DFT results

Within HSE06-D3(BJ)//r2SCAN+rVV10, a neutral S atom on Si's site in H-covered Si(111) (1.15 nm² cell) (remark: r2SCAN+rVV10 missed its lab check; the dopant has lost some of that site's bonds) is found to have an energy of the substituent in the top layer relative to layer 8 (negative if favourable) of -0.38 eV and an E<sub>seg</sub>(8→4) (negative = favourable) of -0.04 eV.